First-principles data

| formula | space group | case | theory | remark | density of states within about 0.4 eV of the Fermi energy [states/eV per atom] |
|---|---|---|---|---|---|
| Nb8AsP7 | Amm2 | S substituting for P (site 4 of 5), 1 in 14 | r2SCAN+rVV10 | - | 0.267 |
| Ni2ZrGe2 | I4/mmm | Zn substituting for Ge, 1 in 10 | DFT-PBEsol | - | 0.698 |
| In5Ga2Te5Se2 | P1 | neutral In vacancy (site 2 of 5), 42-atom cell | DFT-r2SCAN | - | 0.350 |
| rhombohedral MoTiC₂ | R3m | Si substituting for C (site 2 of 2), dopant: Si, 12.5% | DFT (LDA) | - | 0.185 |
| orthorhombic GaV₄C₂ | Cmcm | - | optPBE-vdW | - | 0.653 |
| trigonal Mo₃TaSe₇Te | P3m1 | Br substituting for Te, 1 of 4 replaced | MS0 | doubtful: the cells may differ in a second way, such as a distortion that only some of them made, so their differences needn't come from the stated change | 0.254 |
| Co3GaC | Pm-3m | S substituting for C, 1 in 7 | DFT-r2SCAN | - | 0.787 |
| cubic CuPt₇ | Fm3̄m | Ti substituting for Pt (next to 2 Cu and 10 Pt), 1 of 28 replaced | vdW-DF2 | - | 1.000 |